Simulation summary

ordered Al₀.₂₅In₀.₇₅S [Pm, monoclinic] by HSE06 hybrid DFT → calculated band gap 2.1 eV